Computed values

Formula & Symmetry & Case & Method & Remark & Result \\
\hline
MnSnBr6 & R-3 & - & HSE06 hybrid DFT & - & formation energy -0.90 eV per atom \\
trigonal Cu$_2$LuBaGe$_2$ & P-3m1 & - & r2SCAN meta-GGA & - & resistivity from phonons at 300 K (in the basal plane) 40.42 μΩ cm; resistivity from phonons at 300 K (along c) 118.1 μΩ cm; electron-phonon coupling constant λ 0.701; electrons' mean free path at 300 K 7.634 nm \\
trigonal Hf$_2$C & P-31m & - & r2SCAN meta-GGA & - & formation energy -0.67 eV per atom \\
YGaI4 & C2/m & - & TPSS & doubtful: it includes the strain energy of another functional's geometry & formation energy -1.16 eV per atom \\
tetragonal NbLaCaBaO$_6$ & I-4 & - & BEEF-vdW & - & volume 15.6 Å³ per atom \\
antiperovskite SnCa$_3$O & - & - & HSE06 hybrid DFT & - & calculated smallest direct gap 0.437 eV \\
cubic CoMn & Pm-3m & under biaxial strain of +3.6% in the (110) plane, other dimensions fixed & PBEsol+DMFT & - & calculated band gap 0.00 eV \\
Pb6HgSe3Te4 & R3m & - & r²SCAN+SOC & doubtful: it includes the strain energy of another functional's geometry & formation energy -0.29 eV per atom \\